Computed values

the reaction Sc(acac)* → Sc(CH3C(O)CHC(CH2)O)* + H* on Al/Sc-terminated Al3Sc(111) (acac: acetylacetonate) was studied in harmonic transition-state theory on r²SCAN+rVV10//rev-vdW-DF2 (remark: the same calculation in rev-vdW-DF2 missed its lab check on barriers), where its log10 of the forward rate constant in s⁻¹ (200 °C) equals 4.8, its log10 of the forward rate constant in s⁻¹ (300 °C) equals 6.2, its log10 of the forward rate constant in s⁻¹ (400 °C) equals 7.1 and its log10 of the backward rate constant in s⁻¹ (300 °C, per site at unit coverages) equals 5.1.
An O atom (bonded to 1 In, 1 Ga and 1 Zn; 3.99 Å from the defect) at interstitial H (charge -1; as a hydroxyl; nearest metals Ga at 2.2 Å, In at 2.5 Å, Zn at 2.6 Å, Ga at 2.7 Å and Ga at 2.8 Å) in InGaZnO₄ quenched into the amorphous state at 3 K ps⁻¹ was studied in HSE06 on r²SCAN geometries (remark: such values missed their lab check; a learned potential made the glass; it may ionize in a larger cell; metals trap two of the electrons, and in HSE06 such forms are almost never as stable as charge +1; includes a lasting rearrangement of the glass), where its quadrupole coupling C_Q of ¹⁷O equals 5.41 MHz.
Within HSE06 on r²SCAN+rVV10 geometries, the 180° domain wall on (100) in polar orthorhombic (Pca21) HfO2 (with the tetragonal pattern kept and the polar layers in register, strained across the polar axis by +3% along a and 0% along b) (remark: not checked against measurements) is found to have a theoretical band gap (of a single domain, on the supercell's k-mesh) of 6.1 eV, a theoretical band gap (with the walls, on the supercell's k-mesh) of 6.1 eV, a valence band edge relative to a single domain's of 0.03 eV and a conduction band edge relative to a single domain's of 0.01 eV.
polar orthorhombic (Pca21) HfO2 with Si on 3.12% of the cation sites (stress-free, one quasi-random Hf31SiO64 cell, uniform polarization reversal through the tetragonal structure) was studied in DFT (LDA) (remark: the same calculation in r2SCAN+rVV10 missed its lab check; real films switch at far lower fields), where its intrinsic coercive field from the path's steepest slope (forward) equals 13.9 MV/cm and its intrinsic coercive field from the path's steepest slope (backward) equals 13.8 MV/cm.
Within r²SCAN with semicore states, a Zn atom (bonded to 4 O at 1.85 to 2.04 Å) in In-Ga-Zn oxide (amorphous, 2:1:2 metal atomic ratio) (pristine structure from quench run 4) (remark: such values missed their lab check; a learned potential made the glass) is found to have a quadrupole coupling C_Q of ⁶⁷Zn of -25.1 MHz.
The reaction Si-O + H2O → Si-OH + H-O of one molecule with one Si-O bond in low-density non-crystalline SiO₂ (scission of a representative 1.61 Å bond, with 4 O around the attacked silicon and 2 Si subtending 146° at the leaving oxygen) was studied in transition-state theory on r²SCAN+rVV10 (remark: not checked against measurements; the glass is a bond-switching model; no tunnelling or back reaction), where its log10 of the prefactor in s⁻¹ (including the zero-point term, 25 °C) equals 11.7, its log10 of the rate constant in s⁻¹ (once the molecule is beside the bond, 400 °C) equals -0.8, its log10 of the rate per bond in s⁻¹ (in equilibrium with the gas at 1 bar, 400 °C) equals -4.0, its log10 of the prefactor in s⁻¹ (including the zero-point term, 400 °C) equals 11.0, its log10 of the rate constant in s⁻¹ (once the molecule is beside the bond, 900 °C) equals 4.0 and its log10 of the rate per bond in s⁻¹ (in equilibrium with the gas at 1 bar, 900 °C) equals 0.0.
gaseous Sn(nBu)Cl2 (name: butyldichlorotin) was studied in binary-encounter-Bethe (BEB) theory on Hartree-Fock orbitals with an ωB97M-V threshold (remark: not checked against measurements), where its peak total electron-impact ionization cross section equals 20.3 Å² and its electron energy at the peak of the ionization cross section equals 70 eV.
An In atom (with a share of the trapped electrons; neighbours O at 2.10, 2.27 and 2.53 Å; nearest metal Zn at 2.60 Å; 3.08 Å from the defect) at interstitial H (charge -1; as a hydroxyl; nearest metals In at 2.6 Å, In at 2.6 Å, Ga at 2.6 Å, In at 3.0 Å and In at 3.1 Å) in In-Ga-Zn oxide (amorphous, 2:1:1 metal atomic ratio) was studied in r²SCAN ΔSCF (remark: not checked against measurements; a learned potential made the glass; it may ionize in a larger cell; metals trap two of the electrons, and in HSE06 such forms are almost never as stable as charge +1; includes a lasting rearrangement of the glass; without the cell's charged background, about 0.2 eV higher per unit of positive charge), where its core-level In 3d binding-energy shift (relative to its element's mean in the defect-free film) equals -0.49 eV.
Within rev-vdW-DF2, AlHCl adsorbed on CoAl(110) exposing both Al and Co atoms is found to have a net Bader charge on the adsorbate of 0.55 e, a work function change on adsorption (one adsorbate per 0.91 nm²) of 0.33 eV and a highest harmonic wavenumber of the adsorbate of 1770 cm-1.
an O vacancy in a stack of amorphous Al₂O₃ sandwiched between TiN(001) electrodes (site in the amorphous Al₂O₃ film with 3 Al bonds, 6.8 Å from the electrode's outermost plane at interface 2, 8.6×10¹³ cm⁻²) was studied in LAK (remark: one site in one model; not checked against measurements), where its formation energy at the electrode's Fermi level (against O2 molecules) equals 6.30 eV, its scavenging energy to move this site's O into the electrode (negative if favourable) (on an inner site of the electrode's N, which is pushed towards the interface or into it) equals 6.87 eV, its scavenging energy to move this site's O into the electrode (negative if favourable) (in a vacancy of N that the electrode already has) equals 1.81 eV and its energy to move this site's O to the nearer interface (negative if favourable) equals 1.62 eV.
Within RPBE//rev-vdW-DF2, SiN adsorbed on the Si-terminated Mo₃Si(110) surface (remark: the same calculation in rev-vdW-DF2 missed its lab check) is found to have a formation energy (against NH3(g), SiH4(g) and H2(g)) of 0.25 eV.
the reaction 1/2 [RhCl(CO)2]2(g) + 3/2 H2O2(g) → Rh(s) + 2 CO2(g) + HCl(g) + H2O(g) was studied in rev-vdW-DF2 (remark: this method missed its lab check, putting depositions too far uphill), where its electronic reaction energy equals -5.10 eV, its reaction free energy with each gas at 1 bar (200 °C) equals -6.30 eV, its reaction free energy with each gas at 1 bar (300 °C) equals -6.53 eV and its reaction free energy with each gas at 1 bar (400 °C) equals -6.75 eV.
The reaction O-H* + MoO2Cl2 → O-MoO2Cl* + HCl at a full inhibitor layer of pivalic acid (bound by tBuCOOH + OH* → C5H9O2* + H2O; 3.6 per nm²) on OH-terminated amorphous Al₂O₃ (7.2 OH nm⁻²) (10 Pa gas pressure, 1.11 nm² cell) was studied in transition-state theory on r²SCAN+rVV10 (remark: not checked against measurements; a higher saddle may lie on the way; from a constrained structure, not a true saddle; one patch of a glass that a learned potential made; the slab has a lower form; the true top may be higher; with estimated vibrations), where its Arrhenius activation energy of the reaction from the adsorbed state (400 °C) equals 2.60 eV, its log10 of the prefactor of the reaction from the adsorbed state in s⁻¹ (400 °C) equals 12.4, its log10 of the rate constant of the reaction from the adsorbed state in s⁻¹ (400 °C) equals -7.1 and its log10 of the reaction probability per collision (400 °C) equals -22.2.
Within DFT-PBEsol, hexagonal PbPt (remark: not checked against measurements) is found to have a ballistic conductance per area (across the (0001) plane) of 0.610 ×10¹⁵ S/m², a ballistic conductance per area (across the (10-10) plane) of 0.831 ×10¹⁵ S/m², a ballistic conductance per area (across the (11-20) plane) of 0.826 ×10¹⁵ S/m², a ballistic conductance per area (across the (10-11) plane) of 0.756 ×10¹⁵ S/m² and a ballistic conductance per area (mean over all planes) of 0.751 ×10¹⁵ S/m².
the gas-phase dissociative ionization e⁻ + GeCl3(OH) → GeCl2(OH) + Cl⁺ + 2 e⁻ was studied in CCSD(T)//ωB97X-D3(BJ) (remark: not checked against measurements), where its thermochemical threshold energy at 0 K equals 16.84 eV.
SiH3N(C(CH3)(NCH3))(CH3) adsorbed on Ni/Si-terminated NiSi(010) (axes b < a < c) was studied in rev-vdW-DF2, where its longest Si-H bond length within the adsorbate equals 1.68 Å.
Mg on Ga's site with added H near the interface of amorphous SiO2 on amorphous InGaZnO4 (model 2) (3.9 Å into the amorphous InGaZnO4 from interface 1) was studied in DFT-HSE06 (remark: one site in one model; shallow levels aren't counted), where its stable charge with the Fermi level at the VBM of amorphous InGaZnO4 equals 2 e and its stable charge with the Fermi level at the CBM of amorphous InGaZnO4 equals 0.00 e.
Within r²SCAN+rVV10, perovskite SrTiO3 with 4 Ca for Sr in 8 formula units (one quasi-random cell, (110) film at -2% biaxial strain, space group Pm, pseudocubic axes a ≤ b) (remark: not checked against measurements; the perovskite cell's tilts and polarity may come from its cation order; for one orientation of the dopants) is found to have a mean bond angle at the anions that join octahedra of 160.6 degrees and a largest deviation of a cell angle from 90° of 2.0 degrees.
InCl3 adsorbed on hydroxylated β-Ga2O3(010), with 5.8 terminal OH and 5.8 bridging OH per nm² (coverage 0.73 per nm², intact) was studied in ωB97M-V//r²SCAN+rVV10 (remark: not checked against measurements; counts from the monomer, though the vapour can be largely dimers), where its adsorption energy (negative if bound) equals -2.65 eV.
an O vacancy holding one H in amorphous In-Zn oxide (In:Zn = 1:5) (mean over sites) was studied in DFT-HSE06 (remark: a learned potential made the glass; not checked against measurements), where its reaction energy per H of filling the vacancy from H2 gas (negative if favourable) (charge 0 when empty and +1 when filled, Fermi level at the conduction band minimum) equals -0.70 eV and its reaction energy per H of filling the vacancy from H2 gas (negative if favourable) (charge +2 when empty and +1 when filled, Fermi level at the conduction band minimum) equals -0.49 eV.
Within r²SCAN on r²SCAN+rVV10 geometries, a Cl atom (bonded to Ta; Cl-Ta 2.27 Å; one of 3 alike) of gaseous tantalum pentachloride (TaCl5) (single molecule in vacuum) is found to have a Bader charge of Cl (ground state) of -0.48 e and a Bader charge of Cl (with the core hole, counting its charge) of 0.13 e.
The band of the antisymmetric Mo-F stretch of F bonded to Mo (mixed with the wag of NH2 bonded to Si; motion of the slab's own bonds; 5 modes per cell) at the reacting site before the step N-MoF5* + N2H4 → N-MoF4(NHNH2)* + HF (earlier: MoF6 binds at N-H and loses F as HF; one surface proton had also moved) on NH₂/NH-terminated β-Si₃N₄(0001) (6.0 NH₂ nm⁻², 6.0 NH nm⁻²) (1.5 nm² per periodic cell) was studied in rev-vdW-DF2 (remark: not checked against measurements; less sure, as it couples to atoms that were held), where its infrared intensity (per cell, field normal to the surface) equals 51 km/mol.
Within rev-vdW-DF2 on r²SCAN+rVV10 geometries, one Sn atom on free-standing monolayer 1T-PtSe2 with one Se vacancy in the upper face (remark: not checked against measurements; from below, a trap on the path costs more to leave; leaving the opening costs more) is found to have a barrier to pass through the sheet from where it lands (from above) of 1.74 eV and a barrier to pass through the sheet from where it lands (from below) of 0.83 eV.
Within DFT-PBEsol, Mg2Cu (space group Fddd) (with a the shortest axis and c the longest) (remark: not checked against measurements) is found to have a product ρλ of resistivity and mean free path (constant mean free path, along a) of 11.5 ×10⁻¹⁶ Ω m², a product ρλ of resistivity and mean free path (constant mean free path, along b) of 12.9 ×10⁻¹⁶ Ω m², a product ρλ of resistivity and mean free path (constant mean free path, along c) of 15.9 ×10⁻¹⁶ Ω m² and a product ρλ of resistivity and mean free path (constant mean free path, averaged over directions) of 13.2 ×10⁻¹⁶ Ω m².
the aqueous cleavage of the Ga-As bond of Ga(OH)2(H2O)-AsH2 (a cluster model of GaAs) by water (helped by NH3) (3 further explicit waters, etchant at 1 mol/L, hydrolysis) was studied in LC-ωPBE-D3(BJ)/SMD//B3LYP-D4 (remark: this method missed its lab check; the change with temperature is unreliable; the metal has fewer neighbors than in many solids, so may react far more easily than its film; the metal may hold too few waters; ωB97M-V's barriers on metals are below measured ones), where its log10 of the Eyring rate per bond in s⁻¹ (80 °C, 1 mol/L of etchant) equals 1.5.
Within HSE06 (partly with r²SCAN force constants) + T-matrix and Boltzmann transport, W on Al's site in wurtzite AlN (space group P63mc) (charge +1, 2 unpaired electrons, no free-carrier scattering, 1e20 defects/cm³, averaged over directions) (remark: the same calculation in r2SCAN missed its lab check on dopants that give free carriers; the defect's scattering is probably a little low; leaves out scattering by the defect's spin or reorientation) is found to have a lattice thermal conductivity at 300 K (free paths limited by boundaries to 20 nm) of 28.4 W/(m K), a lattice thermal conductivity at 300 K (free paths limited by boundaries to 100 nm) of 56.0 W/(m K) and a lattice thermal conductivity at 300 K (free paths limited by boundaries to 1000 nm) of 79.0 W/(m K).
Within r²SCAN+rVV10, Sr and Hf co-doped wurtzite AlN (25% and 25% of cation sites, respectively) (zero stress, one Al₂₄Sr₁₂Hf₁₂N₄₈ special quasirandom structure (SQS), single-domain) (remark: not checked against measurements) is found to have an elastic constant C11 of 211 GPa, an elastic constant C12 of 115 GPa, an elastic constant C13 of 101 GPa, an elastic constant C33 of 158 GPa and an elastic constant C44 of 66 GPa.
the B_Ta defect 1.3 Å beneath the Al-terminated (110) surface of Al₃Ta (B shifts off the site during geometry optimization) was studied in rev-vdW-DF2 (remark: this method missed its lab check on pure metals), where its substitution energy (B taken from gaseous BH3 minus 3/2 H2, Ta returned to solid Ta) equals 1.92 eV and its segregation energy (from the like site 4.0 Å deep, negative if this site is favored) equals -0.10 eV.
Within r²SCAN+rVV10, a single Cu atom on unsupported pristine trigonal-prismatic (1H) monolayer WSe₂ at 2% equibiaxial tensile strain (at the site where it adsorbs) (remark: this method missed its lab check) is found to have a distance from the sheet's mid-plane of 2.78 Å.
The reaction MoO2Cl2 → MoO2Cl* + Cl* at a full inhibitor layer of acetic acid (bound by AcOH → C2H3O2* + ½ H2; 7.4 per nm²), less one molecule per cell, on bare W(110) surface (10 Pa gas pressure, 1.48 nm² cell) was studied in transition-state theory on r²SCAN+rVV10 (remark: not checked against measurements; a product has no bond to the surface, and might desorb; an unconfirmed saddle; the inhibitors move aside, over an unknown barrier; the product can fall back, so it assumes a further step that takes 1 s; with estimated vibrations), where its log10 of the net rate per site in s⁻¹, ignoring competing reactions (250 °C) equals -17.2, its log10 of the net rate per site in s⁻¹, ignoring competing reactions (400 °C) equals -16.1 and its log10 of the net rate per site in s⁻¹, ignoring competing reactions (550 °C) equals -15.7.
gaseous CH2FBr (name: bromofluoromethane) was studied in ωB97X-D3(BJ), where its zero-point energy equals 0.838 eV, its lowest harmonic wavenumber equals 323 cm-1 and its highest harmonic wavenumber equals 3205 cm-1.
P42/nmc tetragonal ZrO₂, Y on 6.25% of cation sites, compensating O vacancies on 1.56% of O sites (coherent with the (001) plane of the polar phase at -2% biaxial strain, in its own most stable orientation, one SQS supercell (Zr₃₀Y₂O₆₃)) was studied in DFT-r2SCAN (remark: not checked against measurements), where its mean optical permittivity equals 5.02.